DFT results

[DFT-HSE06] ordered AgIn₀.₅Ga₀.₅S₂ [No. 82]: theoretical E_g = 1.8 eV
[G0W0 with spin-orbit coupling] ZrSi₂O₆ [No. 15]: theoretical E_g = 8.3 eV
[DFT-HSE06] ordered Mg₀.₂Zn₀.₈O [No. 8]: theoretical E_g = 3.0 eV; vs observed: Mg0.2Zn0.8O (alloy, wurtzite, P63mc): optical gap = 3.75 eV (film, 300 K, nominal composition, Mg fraction 0.1725 by EDX, Tauc plot of absorption)
[DFT-HSE06] InGeSe [R-3m]: theoretical E_g = 0.8 eV
[DFT-HSE06] ordered Bi₂Te₀.₅S₂.₅ [No. 12]: theoretical E_g = 1.0 eV
[DFT-HSE06] RbCu₃Se₂ [No. 12]: theoretical E_g = 1.1 eV
[DFT-r2SCAN] CuMg2InSe4 [I-4]: theoretical E_g = 1.1 eV
[DFT-HSE06] cubic perovskite barium metasilicate: theoretical E_g = 3.1 eV
[DFT-r2SCAN] NiRh₆Ga₅ [No. 71]: theoretical E_g = 0.0 eV
[DFT-HSE06] Ba2CeAg2S5 [C2/m]: theoretical E_g = 1.4 eV
[DFT-HSE06] Gd₅Te₇ [No. 2]: theoretical E_g = 0.0 eV
[DFT-r2SCAN] dicalcium manganate [No. 139]: theoretical E_g = 1.4 eV
[r2SCAN+U] CoO2 [C2/m]: theoretical E_g = 1.1 eV
[an optimally tuned hybrid with spin-orbit coupling] Ba6ZrO8 [Fm-3m]: theoretical E_g = 4.8 eV
[r2SCAN+rVV10] LaCuTeS [P21/c]: theoretical E_g = 0.7 eV
[DD-r2SCANH with spin-orbit coupling] Cd4O3(OH)2 [P-3m1]: theoretical E_g = 2.3 eV
[r2SCAN+rVV10] Li₂SnS₃ [No. 15]: theoretical E_g = 1.8 eV; vs observed: band gap = 2.38 eV (monoclinic)
[DFT-r2SCAN] Zr₁₀In₃Sb₃ [No. 189]: theoretical E_g = 0.0 eV
[an optimally tuned hybrid with spin-orbit coupling] zirconium germanate [No. 88]: theoretical E_g = 6.5 eV
[r2SCAN+rVV10] Na₂InBi₅ [No. 139]: theoretical E_g = 0.0 eV
[DFT-HSE06] lithium oxide [No. 225]: theoretical E_g = 6.7 eV; vs observed: band gap = 8.0 eV (single crystal)
[DFT-r2SCAN] NiRu₂Al₃ [No. 65]: theoretical E_g = 0.0 eV
[DFT-HSE06] AgCu₂SbTe₄ [No. 82]: theoretical E_g = 0.0 eV
[DFT-r2SCAN] rhombohedral Ba₂BiSbO₆: theoretical E_g = 2.3 eV